Ti4CrGe3 [I4/mcm]
functional: r²SCAN
ρ: 6.23 g/cc
energy relative to competing phases: 21 meV/atom
cohesive energy of the solid: 4.86 eV per atom
density of states at the Fermi level: 0.56 per eV per atom

ZnRe2O8 [P-3m1]
functional: rev-vdW-DF2
ρ: 5.25 g/cc
energy relative to competing phases: -81 meV/atom
observed: ZnRe2O8 (phase not stated): density 5.46 g/cm³

silicon monotelluride (SiTe) [Cmc2_1]
functional: r²SCAN
ρ: 4.30 g/cc
energy relative to competing phases: 75 meV/atom
cohesive energy of the solid: 3.50 eV per atom

YAu3Ga2 [C2/m]
functional: r²SCAN
ρ: 11.99 g/cc
energy relative to competing phases: 7 meV/atom
cohesive energy of the solid: 3.92 eV per atom
density of states at the Fermi level: 0.29 per eV per atom

K2SiN2 [Ibam]
functional: r²SCAN
ρ: 2.71 g/cc
energy relative to competing phases: 6 meV/atom
cohesive energy of the solid: 3.90 eV per atom

Sr16V12O39 [P1]
functional: r2SCAN+U
ρ: 5.24 g/cc
energy relative to competing phases: -3 meV/atom

Al(OH)3 [P212121]
functional: r2SCAN+rVV10
ρ: 2.80 g/cc
energy relative to competing phases: -12 meV/atom
cohesive energy of the solid: 4.68 eV per atom
observed: Al(OH)3 (P21/c): cohesive energy 716.42 kcal/mol (enthalpy of atomisation at 298.15 K); Al(OH)3 (hexagonal AH3): density 2.42 g/cm³

CsRu2As2 [I4/mmm]
functional: r²SCAN
ρ: 6.60 g/cc
energy relative to competing phases: -78 meV/atom
cohesive energy of the solid: 4.29 eV per atom
density of states at the Fermi level: 0.59 per eV per atom

β-lithium gallate
functional: r²SCAN
ρ: 4.21 g/cc
energy relative to competing phases: -87 meV/atom
cohesive energy of the solid: 4.74 eV per atom
observed: density 4.19 g/cm³ (orthorhombic, class 2mm)

HfTi2C [Cmmm]
functional: r²SCAN
ρ: 7.61 g/cc
energy relative to competing phases: 77 meV/atom
cohesive energy of the solid: 6.34 eV per atom
density of states at the Fermi level: 0.72 per eV per atom

HfTa2B6 [P6/mmm]
functional: r²SCAN
ρ: 11.96 g/cc
energy relative to competing phases: 38 meV/atom
cohesive energy of the solid: 7.42 eV per atom
density of states at the Fermi level: 0.24 per eV per atom

Sr2Pd3Si5 [Ibam]
functional: r²SCAN
ρ: 5.78 g/cc
energy relative to competing phases: -7 meV/atom
cohesive energy of the solid: 4.58 eV per atom
density of states at the Fermi level: 0.32 per eV per atom

Li3PaO4 [I4/mmm]
functional: r²SCAN
ρ: 6.16 g/cc
energy relative to competing phases: -12 meV/atom
cohesive energy of the solid: 5.69 eV per atom

gamma′-TaCo3
functional: OFR2
ρ: 12.84 g/cc
density of states at the Fermi level: 0.67 per eV per atom
observed: density 12.25 g/cm³ (α, Cu3Au type, X-ray density, metastable phase, X-ray diffraction)

alpha-strontium disilicide
functional: r²SCAN
ρ: 3.41 g/cc
energy relative to competing phases: -31 meV/atom
cohesive energy of the solid: 4.13 eV per atom
density of states at the Fermi level: 0.11 per eV per atom
observed: density 3.35 g/cm³ (cubic)

BiInO2 [R-3m], treated as non-magnetic
functional: r2SCAN+rVV10
ρ: 9.52 g/cc
cohesive energy of the solid: 3.92 eV per atom
density of states at the Fermi level: 0.171 per eV per atom